Calculated properties

Calculations on TlBa2O3F in I4mm with r²SCAN+rVV10 yield an E_form of -2.47 eV per atom. Calculations on GeSbTe2 in R-3m with r2SCAN yield a net magnetization of 0.00 μB/atom. With r2SCAN, we obtain for Li3WO3N in P63mc (temperature: 300) a lattice contribution to the thermal conductivity at 300 K, maximized over direction (Boltzmann equation, r2SCAN functional) of 17.44 W/m·K, an isotope-pure κph at T = 300 K, averaged over directions (BTE, r2SCAN) of 12.79 W/m·K, a proportion of heat-carrying phonon scattering due to four-phonon interactions in an r2SCAN BTE calculation at 300 K of 6 %, a mean free path above which phonons carry half of the heat at 300 K (Boltzmann transport, r²SCAN) of 63.9 nm, a phononic thermal conductivity κph parallel to the crystallographic a axis at 300 K from the BTE at the r2SCAN level of 10.10 W/m·K and a b-axis κl at T = 300 K obtained by solving the BTE with the r²SCAN functional of 10.10 W/m·K. Calculations on GdCo4B4 in P42/nmc with PBEsol yield a mean linear thermal expansion coefficient at 300 K (full QHA, PBEsol) of 6.5 ppm/K and a fraction of the positive contribution to thermal expansion canceled by modes with negative Grüneisen parameters at 300 K (PBEsol) of 4 %.